Calculated properties

crystal & space group & case & functional & E_form [eV] \\
\hline
orthorhombic BeSiN2 & Pna21 & neutral N vacancy, site 4a at 0.08 0.62 0.37, N-rich & r²SCAN & 6.3 \\